* C26H36N4O6 (P-1): r2SCAN+rVV10 ⟨V_Bader⟩(C) 8.3 Å3, ⟨V_Bader⟩(H) 6.0 Å3, ⟨V_Bader⟩(O) 17.5 Å3, ⟨V_Bader⟩(N) 14.1 Å3